compound  system  theory  remark  H/D KIE for the forward step at 125 °C  H/D KIE for the forward step at 400 °C
ordinary oxygen site in the vicinity of the interface of amorphous Al2O3 on amorphous InGaZn4O7  6.4 Å into the amorphous InGaZn4O7 from interface 1, total charge +1, reaction: O-H → H on another O, sought towards the channel's middle  r2SCAN + harmonic transition-state theory  one path at one site in one model; only H's modes are counted; no tunnelling; not checked against measurements  3.3  2.2
regular O atom near the interface of amorphous Al2O3 on β-Ga2O3(-201)  3.4 Å into the amorphous Al2O3 from interface 2, total charge +1, reaction: O-H → H on another O, sought towards the channel's middle  r2SCAN + harmonic transition-state theory  one path at one site in one model; only H's modes are counted; no tunnelling; not checked against measurements  3.8  2.4